Simulation summary

crystal & symmetry & system & method & near-Fermi-level density of states (DOS, window half-width ≈ 0.2 eV) [states/eV per atom] \\
\hline
Si2CGe & P-4m2 & (100) surface, 8.7 Å film & GGA-PBE & 0.201 \\
(110)-oriented Rh surface & - & 13.4 Å slab & GGA-PBEsol & 1.509 \\
(101̄0)-oriented hexagonal LiZrTa surface & P6₃/mmc & 16.5 Å slab & r2SCAN+D3(BJ) & 0.705 \\
(100)-oriented tetragonal MgSc₂Ga₂ surface & P4/mbm & 7.2 Å slab & r2SCAN+rVV10 & 0.877 \\